tetragonal Ba2 F6 Zn1 (I4/mmm, #139), under biaxial strain of -3% in the (110) plane / HSE06 / calculated band gap E_g: 7.22 eV
triclinic O8 Pb5 Si1 (P-1, #2) / r²SCAN+rVV10 / photon energy at which the absorption coefficient reaches 10 μm⁻¹: 2.864 eV / reflectance at 589 nm: 21.09 % / refractive index n (λ = 589 nm): 2.698 / 589 nm extinction coefficient: 0.000 / refractive index n (λ = 193 nm): 1.792 / 193 nm extinction coefficient: 1.376
RbCoS2 (R-3m) / TASK / calculated band gap E_g: 1.30 eV
tetragonal B2 Mn5 Si1 (I4/mcm, #140) / GGA-PBEsol / electronic density of states near the Fermi level (within about 0.4 eV): 0.918 states/eV per atom / spin polarisation near the Fermi level: 14.73 % / largest local spin magnetic moment μ_spin: 1.337 Bohr magnetons
SrLu2HfO6 (R-3), +2% biaxial strain in the (0001) plane / HSE06+BSE / refractive index at 589 nm including excitonic effects: 2.032
monoclinic Ba1 Sb3 (P21/c, #14) / r²SCAN / shortest bond length from Ba to its first coordination sphere: 3.627 Å / maximum distance from Ba to its first-shell neighbors: 3.903 Å
orthorhombic Mo1 Nb2 S8 Ti1 (Imm2, #44), at a pressure of 1 GPa / r²SCAN+D3(BJ) / maximum distance from Nb to its first-shell neighbors: 2.461 Å / volumetric strain: -2.162 %
monoclinic C4H9NO4S (Pc, #7) / HSE03 / calculated band gap E_g: 5.15 eV